CaCuCl₆ [R3̄] by GGA-PBEsol => energy of formation -0.93 eV per atom
CoNiGeSi [Pm] by LAK (remark: doubtful: it includes the strain energy of another functional's geometry) => energy of formation -0.13 eV per atom